Simulation summary

r2SCAN ΔSCF on r2SCAN+rVV10 geometries run on fluorinated monoclinic HfO2(001), with 7.6 bridging F per nm², C atom (bonded to 3 H and Si; one of 2 alike) of intact adsorbed SiMe2(NMe2)2, coverage 0.95 per nm² (remark: its lab check passed, but had no case like this; one of several forms of this termination; the surface is metastable, as it has a lower form) finished: core-level C 1s binding energy (from the vacuum level of the adsorbate-free surface, calibrated to one measured line) = 289.93 eV
HSE06 ΔSCF on r2SCAN+rVV10 geometries run on ZnO(0001) (wurtzite, hydroxylated, 5.6 bridging OH/nm²), C atom (in C4H10AlO; bonded to H, O and 2 C) of the adsorbed product of the step O-H* + AlMe2(OiPr) → O-AlMe(OiPr)* + CH4, adsorbed at a surface density of 0.92 × 10¹⁴ per cm² (remark: its lab check passed, but had no case like this; the slab has an unscreened polarization field; the slab's own field lowers the top's lines by roughly 0.2 eV against the substrate's; the product may have lower forms) finished: core-level C 1s binding energy (from the vacuum level of the adsorbate-free surface, calibrated to one measured line) = 289.86 eV
r2SCAN ΔSCF on r2SCAN+rVV10 geometries run on low (α) cristobalite SiO2(101) with 4.9 Si-H per nm², C atom (in C5H9O2; bonded to H, O and 2 C) of reacted acetylacetone (enol) (turned into C5H9O2 (with H from the slab, on Si)), adsorbed at a surface density of 0.61 × 10¹⁴ per cm² (remark: its lab check passed, but had no case like this; other products may be lower) finished: core-level C 1s binding energy (from the vacuum level of the adsorbate-free surface, calibrated to one measured line) = 291.97 eV
PBEsol ΔSCF on r2SCAN+rVV10 geometries run on pristine (0001) facet of β-phase Si3N4, C atom (bonded to 2 H, N and C; C-N 1.46 Å, C-C 1.53 Å; one of 3 alike) of intact adsorbed Zr(NEtMe)4, adsorbed at a surface density of 0.67 × 10¹⁴ per cm² (remark: its lab check passed, but had no case like this; the surface is metastable, as it has a lower form; partly dissociated, with a bond stretched by over 18%) finished: core-level C 1s binding energy (from the vacuum level of the adsorbate-free surface, calibrated to one measured line) = 291.38 eV
PBEsol ΔSCF on r2SCAN+rVV10 geometries run on hydroxylated m-ZrO2(-111) slab with 4.5 bridge-bonded OH per nm² of surface, C atom (bonded to 3 H and In; 3.5 Å above the adsorbate-free surface's top heavy atom) of intact adsorbed InMe3, adsorbed at a surface density of 0.75 × 10¹⁴ per cm² (remark: its lab check passed, but had no case like this; a bond of the surface opens) finished: core-level C 1s binding energy (from the vacuum level of the adsorbate-free surface, calibrated to one measured line) = 288.00 eV
HSE06 ΔSCF on r2SCAN+rVV10 geometries run on a-Al2O3 with OH coverage of 7.2 nm⁻², C atom (in a molecule with no bond to the surface; bonded to H, N and 2 C; one of 2 alike) of intact adsorbed SiH3(NiPr2), adsorbed at a surface density of 0.90 × 10¹⁴ per cm² (remark: its lab check passed, but had no case like this; one small patch, and a learned potential made the glass; the surface is metastable, as it has a lower form) finished: core-level C 1s binding energy (from the vacuum level of the adsorbate-free surface, calibrated to one measured line) = 290.97 eV
r2SCAN ΔSCF on r2SCAN+rVV10 geometries run on bare Ge(100), with buckled dimers (p(2×2)), C atom (bonded to 3 H and C) of intact adsorbed EtCOOH, coverage 0.78 per nm² finished: core-level C 1s binding energy (from the vacuum level of the adsorbate-free surface, calibrated to one measured line) = 290.19 eV
PBEsol ΔSCF on r2SCAN+rVV10 geometries run on clean NiSi(010) (Pnma setting, b the shortest axis), C atom (bonded to 2 H, C and S) of intact adsorbed BuSH, adsorbed at a surface density of 0.89 × 10¹⁴ per cm² (remark: its lab check passed, but had no case like this; the thin slab distorts; the surface is metastable, as it has a lower form; at best metastable, as a reacted form is lower) finished: core-level C 1s binding energy (from the Fermi level, calibrated to one measured line) = 285.37 eV